[r²SCAN+D3(BJ)] monoclinic ordered Mg₀.₃₇₅Cd₀.₁₂₅Zn₀.₅S in Cm, Sb substitutional on Mg (Sb_Mg) (site 2 of 3), 1/6 substitution: net spin moment of the cell = 1 μB, largest spin moment on one atom = 0.312 μB
[HISS] rhombohedral Ti₂AlC in R3m, (112̄0) facet, 6.1 Å thick film: density of states within about 0.2 eV of the Fermi level = 0.582 states/eV per atom